r2SCAN on HSE06 geometries run on monoclinic HfO2, Se(O) center, charge +1, spin 1/2, on the O site with 3 Hf at a mean 2.08 Å, about C1 symmetry, nucleus: O with 4 Hf at 2.17 to 2.27 Å, 2.81 Å from the atom with the most spin (remark: this charge is never the stable one) finished: ¹⁷O quadrupole coupling constant = -0.60 MHz, spin-up minus spin-down electron count in the atom's Voronoi cell = 0.067 electrons
B3LYP-D4/C-PCM run on Si(NH2)3-NH2 Si3N4 model cluster at the second transition state of its Si-N bond hydrolysis in pure water, no further explicit waters, etchant at 1 mol/L, associative path; at this point: Si-N breaks finished: silicon–nitrogen separation along the bond to the leaving group = 2.688 Å, magnitude of the imaginary vibrational frequency = 94 cm⁻¹
r2SCAN ΔSCF on r2SCAN+rVV10 geometries run on clean Ir(111) surface, C atom (bonded to H and 2 C) of intact adsorbed Ir(acac)3, coverage 0.63 per nm² (remark: not checked against measurements) finished: initial-state part of the C 1s shift (relative to C bonded to H and 2 C in gaseous Ir(acac)3, after adding the adsorbate-free surface's work function) = 2.02 eV
PBEsol run on pristine InAs(110), band of the antisymmetric Mo-O stretch of O bonded to In and Mo (one mode per cell) at the reacting site after the step MoO2Cl2 → MoO2Cl* + Cl*, 1.6 nm² cell (remark: the product may have lower forms) finished: average interatomic distance in the bonds that stretch = 1.724 Å
HSE06 run on O-deficient site (V_O) with added N close to the a-ZrO2/a-SiO2 interface, 1.2 Å into the amorphous ZrO2 from interface 1 (remark: one site in one model; not checked against measurements) finished: energy released on binding a free N atom, with the defect in charge state 0 both before and after = 5.56 eV, binding energy Eb referenced to an isolated N atom, positive for a bound state, for the Fermi level at the conduction band minimum of amorphous ZrO2 = 8.74 eV
r²SCAN run on In-Ga-Zn oxide (amorphous, 1:3:2 metal atomic ratio), In atom (bonded to 6 O; 3.80 Å from the defect) at an O vacancy (charge +2; the missing O was bonded to 1 In, 2 Ga and 1 Zn; nearest metals In at 2.0 Å, Ga at 2.3 Å, Zn at 2.4 Å, Ga at 2.4 Å and In at 2.7 Å) (remark: such values missed their lab check, which had only other elements; a learned potential made the glass; includes a lasting rearrangement of the glass) finished: ¹¹⁵In quadrupolar coupling constant C_Q = 162 MHz, quadrupolar asymmetry = 0.46
rev-vdW-DF2 run on reaction SiHCl3* → SiCl3* + H* on Si-terminated PtSi(011) (axes b < a < c) precovered with 5.1 F per nm², 1.58 nm² cell (remark: this method missed its lab check on clean surfaces' barriers) finished: energy barrier for the surface reaction from the adsorbed initial state = 0.81 eV, ETS − E(gas-phase reactant) = 0.47 eV
r²SCAN run on amorphous ternary oxide containing gallium and zinc in a mole ratio of 1 to 2, 13 O atoms (those within 4 Å of the defect) at an O vacancy holding one H (charge -1; as H on metal; the missing O was bonded to 1 Ga and 2 Zn; nearest metals Zn at 1.4 Å, Ga at 1.6 Å, Zn at 2.3 Å, Zn at 3.2 Å and Zn at 3.3 Å) (remark: not checked against measurements; a learned potential made the glass; metals trap two of the electrons, and in HSE06 such forms are almost never as stable as charge +1; without the cell's charged background, about 0.2 eV higher per unit of positive charge) finished: initial-state ⟨EB(defect) − EB(no defect)⟩ for the O 1s level of the same atoms = -0.03 eV
PBEsol run on Sc/Mo co-substituted Pca2₁ HfO2 (Sc on 12.5% of cation sites, Mo on 6.25% of cation sites), stress-free, one quasi-random Hf26Sc4Mo2O64 cell (remark: not checked against measurements) finished: mean electronic dielectric constant = 5.42
PBE0-D3(BJ) on r2SCAN+rVV10 geometries run on ZnSnO3 (amorphous), reaction Zn-O + NH3 → Zn-NH2 + H-O of one molecule with one Zn-O bond, at one 1.91 Å bond picked as typical, with the attacked Zn bonded to 4 O, and the leaving O to 2 Zn and 1 Sn at angles of 103° and 117° to the bond (remark: not checked against measurements; a learned potential made the glass; other bonds change too; the search is unsure in glasses with a metal; includes a lasting rearrangement of the glass) finished: energy of the unreacted molecule adjacent to the bond vs. the isolated molecule and guest-free glass = 1.23 eV
r2SCAN+rVV10 run on ML MoS2 with 1/16 of its upper-layer S sites vacant, etch step COF2(g) → COF (near the surface, with no covalent bond to it) + F (on 3 Mo) (COF2 breaking its C-F bond), 1.40 nm² cell (remark: charges from the smooth valence density) finished: Bader charge on the reacting Mo in the TS = 1.25 e, Bader charge on the reacting S in the TS = -0.66 e, Bader charge on the reacting C in the TS = 1.96 e, Bader charge on the reacting F in the TS = -0.64 e
RPBE on r2SCAN geometries run on RhSi (space group Pnma), Mn migration by the vacancy mechanism, on Rh's site, paired with a vacancy of Rh, axes b < a < c (remark: not checked against measurements; an upper bound; activation energies built on it missed their lab check) finished: migration energy along [010] = 2.60 eV, upper bound on the migration barrier within the (001) plane = 2.79 eV, upper bound on the migration barrier for three-dimensional diffusion = 3.18 eV, highest transition-state energy among the impurity hops, referenced to the ground-state impurity–vacancy complex = 2.05 eV
HSE06 on r2SCAN+rVV10 geometries run on antipolar o-Hf0.5Zr0.5O2 (Pbca) with 3.12% Mg cation substitution compensated by 1.56% vacancies on the O sublattice, clamped to the polar phase's (001) plane at +3% biaxial strain, in its own lowest orientation, one quasi-random Zr16Hf15MgO63 cell (remark: not checked against measurements) finished: calculated bandgap (counting any defect levels) = 5.44 eV
HSE06 run on β-Ga2O3 (space group C2/m), K(Ga) center, charge +2, spin 2, on the Ga site with 4 O at a mean 1.84 Å, about C1 symmetry, nucleus: Ga with 6 O at 1.87 to 2.10 Å, 5.03 Å from the atom with the most spin (remark: a lower, rearranged state exists; the ground state is unsure) finished: ⁶⁹Ga nuclear quadrupole coupling eQV_zz/h = -25.0 MHz, η_EFG = 0.80, spin-up minus spin-down electron count in the atom's Voronoi cell = -0.011 electrons, atomic s spin population ρs (PAW sphere) = -0.006 electrons, PAW-sphere p spin population of the atom = -0.010 electrons
RPBE run on P diffusion along the Σ13 (31-40)[0001] symmetric tilt grain boundary in hcp Ru (remark: the same calculation in r2SCAN missed its lab check) finished: ΔE for moving the solute from its most stable bulk Ru site to the segregation site (negative = downhill) = -2.09 eV
r²SCAN run on 3C-GaP, Rh(Ga) center (remark: this charge state isn't settled) finished: closest rhodium–phosphorus distance, charge state -1 = 2.28 Å, off-centre displacement of the Rh atom at charge -1 = 0.15 Å, closest rhodium–phosphorus distance, charge state -2 = 2.28 Å, off-centre displacement of the Rh atom at charge -2 = 0.17 Å
HSE06 run on baddeleyite (ZrO2), (Si(Zr) + N(O)) complex, in its lowest form at each charge (remark: not checked against measurements) finished: relaxation volume in charge state -1 with the Fermi level at the valence band maximum = 2.5 Å^3, defect relaxation volume in charge state -1 at EF = E_CBM = 3.1 Å^3, rate of change of the formation energy with equibiaxial tensile strain in (001), charge -1, Fermi level at the top of the valence band = 67 meV/%, formation energy strain slope, uniaxial tension ∥ [100], q = -1, EF − E_VBM = 0 = -14 meV/%
r2SCAN + transition-state theory run on interstitial H in amorphous InGaZnO4 (cooled at 3 K/ps), 168-atom sample no. 1 (remark: a learned potential made the glass; not checked against measurements) finished: kinetic isotope effect for diffusion, DH/DD, at 100 °C = 1.5, kinetic isotope effect for diffusion, DH/DD, at 200 °C = 1.5, kinetic isotope effect for diffusion, DH/DD, at 300 °C = 1.5
rev-vdW-DF2 run on AlN(10-10), with one NH2 on each top Al and one H on each top N, band of the rock of NH2 bonded to Hf (the lower in wavenumber of 2 such; 2 modes per cell) at the reacting site before the step N-H* + N-Hf(NH2)3* → (N)2Hf(NH2)2* + NH3 (earlier: HfCl4 binds at N-H and loses Cl as HCl, then NH3 replaces the grafted group's Cl with NH2, releasing HCl (three times)), 0.9 nm² cell (remark: less sure, as it couples to atoms that were held) finished: intensity-weighted mean harmonic frequency = 492 cm⁻¹
DD-PBE0 on HSE06 geometries run on beta-Si3N4, (O(i) + Hf(Si)) complex, charge -1, spin 1/2, about C1 symmetry, nucleus: Si with 4 N at 1.70 to 1.74 Å, 2.98 Å from the atom with the most spin (remark: this charge is never the stable one) finished: spin-up minus spin-down electron count in the atom's Voronoi cell = 0.008 electrons
binary-encounter-Bethe (BEB) theory on G0W0 levels//ωB97X-D3(BJ) run on gaseous Sb(OMe)2, name: dimethoxoantimony (remark: not checked against measurements) finished: total cross section for ionization by electron impact at 50 eV = 13.4 Å², total cross section for ionization by electron impact at 70 eV = 14.2 Å², total cross section for ionization by electron impact at 100 eV = 13.9 Å², total cross section for ionization by electron impact at 200 eV = 11.1 Å², total cross section for ionization by electron impact at 500 eV = 6.52 Å², total cross section for ionization by electron impact at 1000 eV = 3.96 Å²
r2SCAN+rVV10 run on polar orthorhombic (Pca21) Hf0.5Zr0.5O2, clamped to the polar phase's (101) plane at -1% biaxial strain, in its own lowest orientation, one quasi-random Hf16Zr16O64 cell finished: mean Bader charge on Hf atoms = 2.73 e, mean Bader charge on Zr atoms = 2.69 e, mean Bader charge on O atoms = -1.35 e
DD-PBE0 on HSE06 geometries run on periclase (MgO), (V(O) + B(Mg)) complex, charge +2, spin 1/2, about Cs symmetry, nucleus: O with 6 Mg at 2.08 to 2.13 Å, 2.08 Å from the atom with the most spin, mean of 2 alike finished: isotropic hyperfine parameter a for ¹⁷O = -19.4 MHz, ¹⁷O dipolar hyperfine coupling T (A∥ = a_iso + 2T) = -3.40 MHz, ¹⁷O quadrupole coupling constant = -0.46 MHz, spin-up minus spin-down electron count in the atom's Voronoi cell = 0.023 electrons
r2SCAN+rVV10 with HSE06 band edges run on hexagonal CdS, Ir(Cd) center finished: ZPL position for electron capture by a center of charge +1 = 1.15 eV, Franck-Condon shift dFC for capture of an electron by a center of charge +1 = 0.39 eV, mean phonon energy of the q → q − 1 electron-capture transition with q = +1 = 31 meV, Huang–Rhys factor S (lower bound, electron capture, q = +1) = 12.7, classical electron capture barrier ΔEb (initial charge +1) = 0.38 eV, emission FWHM at 300 K for electron capture in charge state +1 = 0.35 eV
PBEsol on HSE06 geometries run on rutile (TiO2), Mo(Ti) center, charge -1, spin 3/2, about D2h symmetry, nucleus: Ti with 6 O at 1.92 to 2.00 Å, 3.56 Å from the atom with the most spin, mean of 4 alike (remark: hardly checked against measurements for such a metal; much of the isotropic part may be the PAW potential's error; the orbital term is left out, and may be large) finished: ⁴⁷Ti isotropic hyperfine coupling constant = -0.45 MHz
r²SCAN run on In-Ga-Zn oxide (amorphous, 2:3:1 metal atomic ratio), Ga atom (bonded to 4 O at 1.82 to 1.89 Å) (the lower in coupling of 2 such), defect-free, quenched sample 7 (remark: such values missed their lab check; a learned potential made the glass) finished: ⁷¹Ga quadrupolar coupling constant C_Q = 15.4 MHz, quadrupolar asymmetry = 0.73
PBEsol run on α-Al2O3(0001) (hydroxylated, bridging OH: 15.3 nm⁻²), band of the Al-O stretch of OH bonded to two Al (3 modes per cell) at the reacting site after the step O-SiMe3* + Al2Me6 → O-Al2Me5* + SiMe4 (earlier: SiMe3(NMe2) binds at O-H and loses NMe2 as HNMe2), 1.4 nm² cell (remark: not checked against measurements; the product may have lower forms; less sure, as it couples to atoms that were held; rough, from few k-points) finished: IIR per cell (in-plane, x + y) = 660 km/mol
PBEsol on HSE06 geometries run on Si2N2O (space group Cmc21), Al on Si's site next to F on O's site, charge -1, spin 1/2, about C1 symmetry, nucleus: F with 1 Al at 1.84 Å and 1 Si at 1.93 Å, part of the defect, 1.93 Å from the atom with the most spin (remark: this charge is never the stable one; in a test radical the isotropic part was over 25% off the all-electron value) finished: isotropic part of the fluorine-19 hyperfine coupling = 819 MHz, ¹⁹F axial hyperfine parameter (A∥ − a_iso)/2 = 234 MHz
HISS run on substitutional fluorine impurity (F_O) in an amorphous oxide of In and Zn in the atomic ratio 1:5, at an O site originally bonded to Zn at 1.98 Å, Zn at 2.01 Å, In at 2.16 Å, In at 2.23 Å (remark: a learned potential made the glass; not checked against measurements; one site in one model) finished: Fermi level, counted upwards from the conduction band minimum, at which the ion takes two electrons and parts into a neutral O vacancy and a distant ion (charge +1) = 0.24 eV
rev-vdW-DF2 run on reaction Rh(C2H4)2(acac)* → Rh(C2H4)2* + acac* on Rh(211) precovered with 1.7 acac per nm², 1.78 nm² cell, acac: acetylacetonate (remark: this method missed its lab check on clean surfaces' barriers; a lower path may have been missed; any barrier to entering the layer is left out; DFT didn't follow the whole path) finished: ETS − E(gas-phase reactant) = -0.81 eV
RPBE//rev-vdW-DF2 run on reaction cyclo[C(CH2CH3)CH2CH2CHCH]* → EtCpH* + H* on Al-terminated NiAl(100), EtCpH: 1-ethylcyclopentadiene (remark: the barrier may be too low, as DFT didn't follow the whole path) finished: energy barrier for the surface reaction from the adsorbed initial state = 0.91 eV
r2SCAN on r2SCAN+rVV10 geometries run on bare InP(110), adsorbed product of the step Si2Cl6 → SiCl3* + SiCl3* (SiCl3 = trichlorosilyl), coverage 0.68 per nm² (remark: the product may have lower forms) finished: vacuum level (VL) shift due to the adsorbate, referenced to the adsorbate-free surface = 0.21 eV